Calculated properties

HSE06 on r²SCAN geometries predicts that an O atom (bonded to 1 In and 3 Zn; 3.72 Å from the defect) at interstitial H (charge -1; as a hydroxyl; nearest metals Zn at 2.3 Å, Zn at 2.5 Å, Ga at 2.6 Å, Zn at 2.6 Å and Ga at 2.7 Å) in amorphous InGaZnO4 (remark: such values missed their lab check; a learned potential made the glass; metals trap two of the electrons, and in HSE06 such forms are almost never as stable as charge +1; the sign means little, as η is near 1) has a ¹⁷O quadrupolar coupling constant C_Q of -3.53 MHz.